MnNb3Se6 in P6322, (10-10) surface, ending in Nb2Se4 over MnNb2Se4 and, on the other side, ending in MnNb2Se4 over MnNb2Se4 by r2SCAN => avg. surface energy γ_s 1.14 J m⁻², average tensile surface stress (τ_11 + τ_22)/2 -0.1 N/m
Ti2MoSn in P4/mmm, (001) surface, ending in Ti over Mo and, on the other side, ending in Sn over Ti by r2SCAN => avg. surface energy γ_s 1.67 J m⁻², average tensile surface stress (τ_11 + τ_22)/2 3.7 N/m